Computed values

1. RbCaSbI6 in P312: SG4 mean electron mass 1.42 electron masses
2. LiSr$_2$AgO$_4$ (lithium strontium silver oxide) in P4/mmm, no. 123, ε_[001] = -1.5%, uniaxial: HSE06 calculated band gap 2.35 eV
3. BaSrSn$_2$Te$_4$ (barium strontium tin telluride) in P2/m, no. 10: PET-OMat-S (machine-learned potential) lowest optical phonon at the zone centre (negative if imaginary) 34.08 cm⁻¹
4. V-Pd-Cu compound VPd$_2$Cu in P4/mmm, no. 123: r²SCAN bulk modulus 191 GPa